Q: What does r²SCAN+rVV10 with HSE06 band edges give for an Au dopant on a W site (Au_W) in 2H-WS2 (P6_3/mmc, no. 194)?
A: The ZPL position for electron capture by a center of charge 0 is 0.97 eV.

Q: What does DD-RSH-CAM give for interstitial P in GeAsSe (Pnna) (remark: a lower state may be missing; a charge may not be stable; this method missed its lab check on levels)?
A: The ZPL position for electron capture by a center of charge 0 is 1.34 eV, the lattice relaxation energy for electron capture by the 0 charge state is 0.25 eV, the average vibrational quantum for electron capture by a centre of charge 0 is 18 meV, the HR factor S, lower limit (e⁻ capture, charge state 0) is 13.9, the configuration-coordinate crossing-point barrier for electron capture by the 0 charge state is 1.15 eV and the free-to-bound emission peak (radiative electron capture, initial q = 0) is 1.08 eV.

Q: What does r²SCAN with HSE06 band edges give for a Fe dopant on a Ge site (Fe_Ge) in ordered Ge0.25Si0.75 (P-4m2, no. 115) (chemically ordered alloy) (remark: this method missed its lab check on levels)?
A: The no-phonon line energy for hole trapping by the defect in charge state -1 is 0.70 eV, the relaxation energy E_rel (hole capture, initial charge -1) is 0.14 eV, the mean phonon energy E_ph for capture of a hole by the -1 charge state is 28 meV, the lower-bound estimate of the Huang–Rhys parameter S for hole trapping in charge state -1 is 5.1, the classical energy barrier for hole capture by multiphonon emission at charge -1 is 0.53 eV and the full width at half maximum of the emission band at 300 K for hole capture at charge -1 is 0.21 eV.

Q: What does r²SCAN with HSE06 band edges give for As on F's site in rhombohedral YOF (R-3m)?
A: The no-phonon line energy for hole trapping by the defect in charge state 0 is 3.47 eV, the relaxation energy E_rel (hole capture, initial charge 0) is 1.18 eV, the mean phonon energy E_ph for capture of a hole by the 0 charge state is 49 meV, the classical energy barrier for hole capture by multiphonon emission at charge 0 is 1.12 eV and the full width at half maximum of the emission band at 300 K for hole capture at charge 0 is 0.66 eV.

Task: estimate the DD-RSH-CAM result for the Al interstitial (Al_i) in MgO (remark: a lower state may be missing; a charge may not be stable; this method missed its lab check on levels).
Answer: no-phonon line energy for hole trapping by the defect in charge state +2 6.03 eV, relaxation energy E_rel (hole capture, initial charge +2) 2.85 eV, mean phonon energy E_ph for capture of a hole by the +2 charge state 52 meV, lower-bound estimate of the Huang–Rhys parameter S for hole trapping in charge state +2 55.3, classical energy barrier for hole capture by multiphonon emission at charge +2 0.88 eV and peak emission energy E_em for hole capture at charge +2 (if radiative) 3.17 eV

Task: estimate the r²SCAN with HSE06 band edges result for the Ru interstitial (Ru_i) in tetragonal perovskite PbTiO3 (remark: a lower state may be missing).
Answer: no-phonon line energy for hole trapping by the defect in charge state 0 1.57 eV, relaxation energy E_rel (hole capture, initial charge 0) 0.43 eV, mean phonon energy E_ph for capture of a hole by the 0 charge state 49 meV, lower-bound estimate of the Huang–Rhys parameter S for hole trapping in charge state 0 8.7, classical energy barrier for hole capture by multiphonon emission at charge 0 0.76 eV and full width at half maximum of the emission band at 300 K for hole capture at charge 0 0.40 eV

Task: estimate the DD-RSH-CAM result for a Cl dopant on an O site (Cl_O) in anatase TiO2 (I4_1/amd, no. 141) (remark: this method missed its lab check on levels).
Answer: no-phonon line energy for hole trapping by the defect in charge state 0 4.36 eV, relaxation energy E_rel (hole capture, initial charge 0) 0.94 eV, mean phonon energy E_ph for capture of a hole by the 0 charge state 92 meV, lower-bound estimate of the Huang–Rhys parameter S for hole trapping in charge state 0 10.2, classical energy barrier for hole capture by multiphonon emission at charge 0 3.11 eV and peak emission energy E_em for hole capture at charge 0 (if radiative) 3.42 eV

Q: What does hybrid DFT (HSE06) give for an In dopant on a C site (In_C) in β-SiC (remark: not checked against measurements)?
A: The no-phonon line energy for hole trapping by the defect in charge state -1 is 2.02 eV, the relaxation energy E_rel (hole capture, initial charge -1) is 0.32 eV, the mean phonon energy E_ph for capture of a hole by the -1 charge state is 75 meV, the lower-bound estimate of the Huang–Rhys parameter S for hole trapping in charge state -1 is 4.2, the classical energy barrier for hole capture by multiphonon emission at charge -1 is 2.26 eV and the peak emission energy E_em for hole capture at charge -1 (if radiative) is 1.70 eV.